First-principles data

compound; space group; system; functional; result; experimental value
Hf4RhHg (103) surface; P4/mmm; -; GGA-PBEsol; specific surface energy 1.8 J/m^2; -
Cs2MgS2; Ibam; (130) surface; r²SCAN; specific surface energy 0.2 J/m^2; -
alpha-ZnCl2; -; -; r²SCAN; bulk modulus K 10 GPa; ZnCl2 (distorted CdI2 type): bulk modulus = 45 GPa (high-pressure form)
Sr2Ge3O8; P63mc; -; r²SCAN; cell volume per atom 13 Å^3/atom; -
Cd6FeO8; I4/mmm; -; r²SCAN; "shear modulus μ 47 GPa; Young's modulus 127 GPa"; -
Sc2Si2O7; P21/c; -; r2SCAN, of the electrons alone, at long wavelengths; "linear birefringence 0.061; optical refractive index 1.835"; Sc2Si2O7 (C2/m): refractive index = 1.785 (at 589 nm, middle principal value)
Co2Ir; Cmcm; -; r2SCAN, with independent particles; "optical constant k of the film at 365 nm 3.62; refractive index n of the film at 365 nm 2.22"; -
RuRh8 (301) surface; I4/mmm; -; r²SCAN; WF 5.1 eV; -
Mg6Cu16Si7 (331) surface; Fm-3m; -; r²SCAN; specific surface energy 1.3 J/m^2; -
Ti5Al3C; P63/mcm; -; r²SCAN; "largest atomic magnetic moment 0.55 μB; magnetisation μ_0M 0.00 T; Fermi-level spin polarization magnitude 0.00 %; energy of the lowest non-ferromagnetic order relative to the ferromagnetic state -16 meV per magnetic atom"; -
ordered AgAlSe0.5S1.5 (20-1) surface; C2; -; r²SCAN; specific surface energy 0.5 J/m^2; -
spinel Na2WO4; -; -; r²SCAN; bulk modulus K 60 GPa; -